* AuPd2Sn (space group P3m1, #156): HSEsol+SOC density of states within about 0.2 eV of the Fermi energy 0.360 states/eV per atom, mean Fermi velocity ⟨v_F⟩ 6.162 10⁵ m/s
* PbZn3Se4 (space group P-43m), on the lattice of PbZn3S4: MACE-MPA-0 (machine-learned potential) (remark: without LO-TO splitting) maximum zone-center phonon frequency (no LO-TO splitting) 246 1/cm
* AgNi2In (space group P6_3/mmc, #194): DFT-r2SCAN mean atomic volume 15.1 Å^3/atom
* Mo5W4 (space group P-3m1, #164): DFT-PBEsol bulk modulus B 302 GPa
* Pb4S2SeTe (space group I-4m2), at 0.5 GPa: DFT-PBEsol mean atomic volume 28.2 Å^3/atom
* SrAu4Sb (space group F-43m, #216): PET-OMat-S (machine-learned potential) lowest zone-center optical phonon frequency (negative if imaginary) 24.72 1/cm
* Pd9InSb2 (space group P-3m1, #164), shear strain of +6.75% between the [0001] and [1-100] directions: DFT-r2SCAN mean distance to the closest neighbouring atom 2.781 angstrom, smallest first-neighbour distance of antimony 2.769 angstrom, longest Sb bond length in the first coordination shell 3.018 angstrom
* ScAl3O6 (space group P-6m2, #187): DFT-r2SCAN CBM effective mass 0.67 m_e